Computed values

Calculations on a Sb atom (bonded to 3 Br) of gaseous antimony tribromide (SbBr3) (free molecule) with HSE06 ΔSCF on r2SCAN+rVV10 geometries (remark: its lab check passed, but lacked some of these elements) yield a core-level Sb 3d5/2 binding-energy shift (relative to Sb bonded to 3 H in gaseous SbH3) of 1.80 eV.
With HSE06 ΔSCF on r2SCAN+rVV10 geometries, we obtain for a Sb atom (bonded to 3 N) of gaseous tris(dimethylamido)antimony (Sb(NMe2)3) (free molecule) (remark: its lab check passed, but lacked some of these elements) a core-level Sb 3d5/2 binding-energy shift (relative to Sb bonded to 3 H in gaseous SbH3) of -0.74 eV.